Simulation summary

According to ωB97M-V//ωB97X-D3(BJ), the gas-phase dissociation MeCHO → CH2CHO + H (parent molecule: acetaldehyde) (remark: not checked against measurements) has an energy required to break the bond at T = 0 K of 4.03 eV. According to CCSD(T)//ωB97X-D3(BJ), the reaction TiCl$_{2}$(NH$_{2}$)(g) → TiCl$_{2}$(g) + NH$_{2}$(g) (remark: not checked against measurements) has an energy required to break the bond at T = 0 K of 4.00 eV. At the B2GP-PLYP-D3(BJ)//ωB97X-D3(BJ) level, the gas-phase dissociation GeH2MeCl → GeH2Cl + CH3 (remark: not checked against measurements) shows an energy required to break the bond at T = 0 K of 3.35 eV. At the B2GP-PLYP-D3(BJ)//ωB97X-D3(BJ) level, the gas-phase bond fission of ClCN yielding CCl + N (parent molecule: cyanogen chloride) (remark: not checked against measurements) shows an energy required to break the bond at T = 0 K of 7.91 eV. According to B2GP-PLYP-D3(BJ)//ωB97X-D3(BJ), the gas-phase dissociation Ni(CO)3 → Ni(CO)2 + CO (remark: not checked against measurements) has an energy required to break the bond at T = 0 K of 1.72 eV. According to ωB97M-V//ωB97X-D3(BJ), the gas-phase dissociation InMe2(SiCl3) → InMe(SiCl3) + CH3 (remark: not checked against measurements) has an energy required to break the bond at T = 0 K of 2.71 eV. At the ωB97M-V//ωB97X-D3(BJ) level, the reaction SiH(SH)(g) → SiH(g) + SH(g) (remark: not checked against measurements) shows an energy required to break the bond at T = 0 K of 3.87 eV. At the PBE0-D3(BJ)//ωB97X-D3(BJ) level, the gas-phase dissociation InMe(OiPr) → InMe + OiPr (remark: not checked against measurements) shows an energy required to break the bond at T = 0 K of 1.87 eV. According to ωB97M-V//ωB97X-D3(BJ), the gas-phase dissociation IrCl(CO)2 → IrCl(CO) + CO (remark: not checked against measurements; includes a large, rough spin-orbit shift) has an energy required to break the bond at T = 0 K of 2.24 eV. According to ωB97M-V//ωB97X-D3(BJ), the gas-phase dissociation ZrCl(NMe2)2 → Zr(NMe2)2 + Cl (remark: not checked against measurements; a ground state's spin is unsure; spin-contaminated) has an energy required to break the bond at T = 0 K of 5.46 eV. According to ωB97M-V//ωB97X-D3(BJ), the gas-phase dissociation TaH3 → TaH2 + H (remark: not checked against measurements; a ground state's spin is unsure) has an energy required to break the bond at T = 0 K of 3.21 eV. At the ωB97M-V//ωB97X-D3(BJ) level, the gas-phase dissociation GeH3(NHtBu) → GeH3 + NHtBu (remark: not checked against measurements) shows an energy required to break the bond at T = 0 K of 3.28 eV.